Compound; Case; Method; Remark; Initial-state In 1s binding-energy shift (relative to its element's mean in the defect-free film) [eV]; Initial-state In 1s binding-energy shift (relative to the same atom without the defect) [eV]
InGaZnO4 in the amorphous phase; "In atom (bonded to 5 O; 2.93 Å from the defect) at an O vacancy (charge 0; the missing O was bonded to 1 In, 1 Ga and 2 Zn; nearest metals Zn at 1.5 Å, Ga at 2.0 Å, Zn at 2.3 Å, In at 2.9 Å and Ga at 3.3 Å)"; r2SCAN; "not checked against measurements; a learned potential made the glass; with the core hole its sign may differ"; 0.08; 0.42